Simulation summary

Within r²SCAN, a Zn atom (bonded to 4 O; 3.91 Å from the defect) at an O vacancy holding two H (charge +2; as one H on metal and a hydroxyl; the missing O was bonded to 4 Zn; nearest metals Zn at 1.7 Å, Zn at 2.0 Å, Zn at 2.2 Å, Zn at 2.6 Å and In at 3.1 Å) in amorphous In-Zn oxide (In:Zn = 1:5) (remark: such values missed their lab check; a learned potential made the glass; includes a lasting rearrangement of the glass) is found to have a C_Q (e²qQ/h) of ⁶⁷Zn of -13.4 MHz and an EFG tensor asymmetry of 0.25.

Within r²SCAN, a Zn atom (bonded to 4 O; to 5 O without the defect; 2.39 Å from the defect) at an O vacancy holding one H (charge -1; as H on metal; the missing O was bonded to 2 Ga and 2 Zn; nearest metals Ga at 1.1 Å, Ga at 1.7 Å, Zn at 2.3 Å, Zn at 2.4 Å and Zn at 3.5 Å) in a-Ga-Zn-O (cation ratio Ga:Zn = 1:1) (remark: such values missed their lab check; a learned potential made the glass; metals trap two of the electrons) is found to have a C_Q (e²qQ/h) of ⁶⁷Zn of 14.2 MHz and an EFG tensor asymmetry of 0.68.